Simulation summary

A Zn atom (bonded to 4 O; 3.59 Å from the defect) at an O vacancy (charge +2; the missing O was bonded to 1 In, 1 Ga and 1 Zn; nearest metals In at 2.3 Å, Zn at 2.5 Å, Ga at 2.7 Å, In at 3.4 Å and In at 3.5 Å) in non-crystalline In–Ga–Zn oxide with [In]:[Ga]:[Zn] = 1:1:4 was studied in r²SCAN (remark: such values missed their lab check; a learned potential made the glass), where its quadrupole coupling C_Q of ⁶⁷Zn equals 24.8 MHz and its field-gradient asymmetry η equals 0.42.
Within DFT-LDA, SrZrO3 (perovskite) (epitaxial (110) film, in-plane biaxial strain of +2%, orthorhombic Pnma, pseudocubic a ≤ b, monodomain, 0 K, strain held fixed) (remark: not checked against measurements) is found to have a lowest principal static permittivity of 33.0, a middle principal static permittivity of 34.2 and a highest principal static permittivity of 50.9.
the reaction AlH(iPr-amd)* → AlH* + iPr-amd* on Co(0001) (iPr-amd: N,N'-diisopropylacetamidinate) was studied in optB88-vdW//rev-vdW-DF2 (remark: this method puts whole depositions too far uphill), where its reaction energy (each species adsorbed separately) equals -0.11 eV.
A Zn atom (bonded to 4 O; 3.46 Å from the defect) at an O vacancy holding one H (charge -1; as H on metal; the missing O was bonded to 2 Ga and 1 Zn; nearest metals Ga at 1.6 Å, Ga at 1.7 Å, Zn at 2.1 Å, Zn at 2.6 Å and Zn at 3.5 Å) in amorphous Ga-Zn oxide (Ga:Zn = 1:2) was studied in r²SCAN (remark: such values missed their lab check; a learned potential made the glass; metals trap two of the electrons, and in HSE06 such forms are almost never as stable as charge +1), where its quadrupole coupling C_Q of ⁶⁷Zn equals -23.8 MHz and its field-gradient asymmetry η equals 0.42.
The reaction O-H* + Ti(OiPr)4 → O-Ti(OiPr)3* + iPrOH (first ligand exchange) on hydroxylated monoclinic HfO2(-111) with 2.3 terminal and 2.3 bridging OH/nm² (periodic surface cell, 1.31 nm²) was studied in ωB97M-V//r2SCAN+rVV10 (remark: not checked against measurements; includes a rearrangement after desorption), where its desorption energy of the gaseous product equals -0.27 eV.
Within DLPNO-CCSD(T)/CBS//B3LYP-D4 plus ωB97M-V/SMD solvation with no outer waters and a literature proton hydration energy, the aqueous half-reaction [Pd(OH)4(H2O)2] + 2 e⁻ ⇌ [Pd(OH)4]²⁻ + 2 H2O (remark: the same calculation in ωB97M-V/SMD missed its lab check; the method's mean absolute error on like measurements is 0.29 V) is found to have a standard reduction potential vs SHE of 0.79 V.
solid Ga(C9H21Sb)(tBu)3 (C9H21Sb has SMILES C[CH](C)[Sb]([CH](C)C)[CH](C)C) (molecular crystal, space group P21/c, 4 formula units per primitive cell) was studied in rev-vdW-DF2, where its mean Ga-C bond length equals 2.061 Å, its mean Ga-Sb bond length equals 2.930 Å, its shortest intermolecular H-H contact equals 2.02 Å, its shortest intermolecular C-H contact equals 2.71 Å and its shortest intermolecular C-C contact equals 3.49 Å.
The reaction Cl* + H* → HCl(g) (recombinative desorption) at two neighbouring top atoms (Si-Cl and Si-H) on Si(111) surface with all other surface sites capped by H (periodic surface cell, 1.15 nm²) was studied in transition-state theory on RPBE//r2SCAN+rVV10 (remark: r2SCAN+rVV10 missed its lab check on barriers; the saddle may be that of another motion), where its log10 of the rate constant of crossing the barrier in s⁻¹ (400 °C) equals -7.3, its log10 of the rate constant of crossing the barrier in s⁻¹ (600 °C) equals -2.3, its log10 of the rate constant of crossing the barrier in s⁻¹ (800 °C) equals 0.9 and its log10 of the rate constant of crossing the barrier in s⁻¹ (1000 °C) equals 3.0.
Within r²SCAN, a Zn atom (bonded to 4 O; 3.91 Å from the defect) at interstitial H (charge -1; as a hydroxyl; nearest metals Ga at 2.4 Å, Ga at 2.5 Å, Zn at 2.8 Å, Ga at 2.9 Å and Ga at 3.1 Å) in amorphous InGaZnO4 (remark: not checked against measurements; a learned potential made the glass; metals trap two of the electrons, and in HSE06 such forms are almost never as stable as charge +1; without the cell's charged background, about 0.2 eV higher per unit of positive charge; with the core hole its sign may differ) is found to have an initial-state Zn 1s binding-energy shift (relative to its element's mean in the defect-free film) of 0.15 eV and an initial-state Zn 1s binding-energy shift (relative to the same atom without the defect) of 0.09 eV.
Within HSE, a Ge-on-Si substitution (Ge(Si)) in Si2N2O (disilicon dinitride oxide) (space group Cmc21) (charge -1, spin 1/2, about C1 symmetry, nucleus: Si with 1 O at 1.63 Å and 3 N at 1.69 to 1.74 Å, 3.1 Å from the atom with the most spin) (remark: this charge is never the stable one) is found to have a net spin on the atom (in its Voronoi cell) of 0.008 electrons, a net s spin on the atom (in its PAW sphere) of 0.001 electrons, a net p spin on the atom (in its PAW sphere) of 0.003 electrons and a net d spin on the atom (in its PAW sphere) of 0.002 electrons.
Al(CH3)2F adsorbed on F-precovered (13.0 nm⁻²) Al-terminated RuAl(100) (cell cross-section 1.07 nm^2) was studied in RPBE//rev-vdW-DF2 (remark: the same calculation in rev-vdW-DF2 missed its lab check on clean surfaces; the layer rearranges into a higher form than its reference, and a lower one may exist; an adsorbed state may be short-lived), where its adsorption energy (negative if bound) equals 2.29 eV and its change in adsorption energy from the clean surface (positive if weaker) equals 3.39 eV.
Within r2SCAN+rVV10//rev-vdW-DF2, the reaction CH3CH* → CH3* + CH* on Mo(111) (remark: the same calculation in rev-vdW-DF2 missed its lab check) is found to have an activation barrier from the adsorbed reactant of 0.77 eV.